Simulation summary

Crystal & Space group & Case & Theory & Remark & Result \\
\hline
InP (F-43m) with Si on 6.25% of the In sites (1.2×10²¹ cm⁻³) & - & periodic array of neutral dopants, at the undoped r2SCAN+rVV10 lattice, no spin-orbit coupling & DFT (r2SCAN) & the same calculation in HSE06 missed its lab check & theoretical change in Eg on adding as many electrons to the undoped host in jellium -0.018 eV \\
Rh3Tl2S2 & R-3m & r2SCAN-relaxed structure & DFT (r2SCAN) & - & ρ₀λ product along a (constant mean free path approximation) 20.3 ×10⁻¹⁶ Ω m²; resistivity–mean free path product for transport along c, constant-λ approximation 17.5 ×10⁻¹⁶ Ω m²; product of bulk resistivity and electron mean free path ρ0λ (constant λ, conductivity averaged over directions) 19.3 ×10⁻¹⁶ Ω m² \\
MgPd5P & P4/mmm & monocrystalline, zero surface specularity, mean over crystallographic orientations & r²SCAN + a Boltzmann size-effect model & not checked against measurements; its bulk resistivity comes from a calculation that missed its lab check & square-wire resistivity at 295 K and 5 nm linewidth 51.2 μΩ·cm; square-wire resistivity at 295 K and 10 nm linewidth 31.2 μΩ·cm; square-wire resistivity at 295 K and 20 nm linewidth 21.0 μΩ·cm; square-wire resistivity at 295 K and 50 nm linewidth 14.9 μΩ·cm \\
wurtzite GaN & P63mc & Sc on Ga's site, neutral, 1e20 defects/cm³, averaged over directions & PBEsol (partly with r²SCAN force constants) + T-matrix and Boltzmann transport & the same calculation in r2SCAN missed its lab check; from a small supercell, whose images affect the defect strongly & LTC at 300 K with the defect modelled solely by its mass difference ΔM 187 W/mK; κ_lat at 300 K with the defect modeled as a pure force-constant perturbation 170 W/mK \\
a-InGaZnO4 model prepared by cooling at 270 K/ps & - & metal with a share of the trapped electrons at an O vacancy holding one H (charge -1; with two electrons trapped on metals) & HSE06 on r²SCAN geometries & such values missed their lab check, which had only other elements; a learned potential made the glass; most sites may ionize in a larger cell; some sites aren't minima in HSE06; most sites include a lasting rearrangement of the glass; most sites are probably less stable than at charge +1 & mean absolute ¹¹⁵In NQCC (C_Q) for the 6 sites with 5 O in the first coordination shell 273 MHz \\
NH2/OH/NH-terminated amorphous Si2N2O (1.7, 3.4 and 3.4 groups/nm², respectively) & - & reaction N-H* + RuO4 → N-RuO3(OH)*, surface cell area 1.18 nm² & r²SCAN+rVV10 & one patch of a glass that a learned potential made; the slab has a lower form & Bader net atomic charge of the reacting N at the saddle point -1.58 e; Bader net atomic charge of the reacting H at the saddle point 0.59 e; Bader net atomic charge of the reacting Ru at the saddle point 2.35 e; Bader net atomic charge of the reacting O at the saddle point -0.94 e \\
Ru_5 supported on bare W2N(001) with the tetragonal β-Mo2N structure & - & unreacted with the surface & r²SCAN+rVV10 & this method missed its lab check; a larger cell may hold a lower, longer shape; rests on an intact structure that is metastable against reacting with the surface; the slab's magnetism may be an artefact; the surface is metastable, as it has a lower form & energy of the heaped or upright form less the flat-lying form 1.03 eV \\
wurtzite Al0.67Sc0.33N(0001) thin-film capacitor with its top and bottom Al(111) electrodes shorted together & - & 8 cation planes thick, ordered alloy with zigzag chains of the rarer cation, fcc Al strained to fit the film, abrupt single-domain model, with 1 N removed and 1 O added for each outermost cation at its top interface & TASK on r²SCAN+rVV10 geometries & not checked against measurements; an electrode reconstructed; carriers spilled into the film in r2SCAN+rVV10, so barriers and fields reflect a pinned band edge, not the interface & ΔΦBn (mean of top and bottom interfaces, up minus down polarization) -0.97 eV \\